DFT results

Within r2SCAN, ordered Ba0.5Sr0.5TiO3 in I4mm is found to have a density of 5.56 g/cm³, an energy relative to competing phases of 8 meV/atom and a cohesive energy of the solid of 6.45 eV per atom. Within r2SCAN, K2H2TeO5 in C2/m is found to have a density of 3.33 g/cm³ and a cohesive energy of the solid of 3.66 eV per atom. Within r²SCAN+rVV10, KSmSe2 in R-3m is found to have a density of 4.85 g/cm³ and an energy relative to competing phases of -174 meV/atom. Within r2SCAN, SrTbAl4 in Pmma is found to have a density of 4.54 g/cm³, an energy relative to competing phases of 25 meV/atom and a D(E_F) of 0.44 per eV per atom. CrVO4-type InPO4 in Cmcm was studied in PBEsol, where its density equals 4.76 g/cm³. In the lab, it shows a density of 4.9 g/cm³ (orthorhombic, 298 K). Within r2SCAN, Ra3AcRhO6 in R-3c is found to have a density of 9.10 g/cm³, an energy relative to competing phases of -25 meV/atom and a cohesive energy of the solid of 5.28 eV per atom. Within r2SCAN, CaLu2Cu3Si3 in P-6m2 is found to have a density of 6.73 g/cm³, an energy relative to competing phases of 1 meV/atom, a cohesive energy of the solid of 4.65 eV per atom and a D(E_F) of 0.31 per eV per atom. Within r²SCAN+rVV10, BaBiO2Br in P4/nmm is found to have a density of 7.15 g/cm³, an energy relative to competing phases of 149 meV/atom and a cohesive energy of the solid of 4.43 eV per atom. Within r2SCAN, sodium hexafluoroantimonate in Fm-3m is found to have a density of 2.97 g/cm³ and an energy relative to competing phases of 5 meV/atom. EuGaGeH in P3m1 was studied in r2SCAN, where its density equals 6.81 g/cm³, its energy relative to competing phases equals -36 meV/atom, its cohesive energy of the solid equals 3.42 eV per atom and its D(E_F) equals 0.05 per eV per atom. IrSi2 in C2/m was studied in r2SCAN, where its density equals 9.31 g/cm³, its cohesive energy of the solid equals 6.03 eV per atom and its D(E_F) equals 0.138 per eV per atom. PrPd2Ga in Pnma was studied in r2SCAN, where its density equals 9.05 g/cm³, its energy relative to competing phases equals -19 meV/atom and its D(E_F) equals 0.46 per eV per atom. MgHf2ZrN4 in I4/mmm was studied in r2SCAN, where its density equals 9.63 g/cm³, its energy relative to competing phases equals 19 meV/atom, its cohesive energy of the solid equals 6.72 eV per atom and its D(E_F) equals 0.21 per eV per atom. Within r2SCAN, HeTi8Mo4Al4 in I4/mmm (nonmagnetic calculation) is found to have a density of 5.51 g/cm³, a cohesive energy of the solid of 4.52 eV per atom and a D(E_F) of 0.587 per eV per atom. Within r2SCAN, YIrSn in P-62m is found to have a density of 10.49 g/cm³, an energy relative to competing phases of -75 meV/atom, a cohesive energy of the solid of 5.74 eV per atom and a D(E_F) of 0.79 per eV per atom. Within r2SCAN, MgZrAs2 in I4_1/amd is found to have a density of 5.29 g/cm³, an energy relative to competing phases of 51 meV/atom, a cohesive energy of the solid of 4.25 eV per atom and a D(E_F) of 0.09 per eV per atom.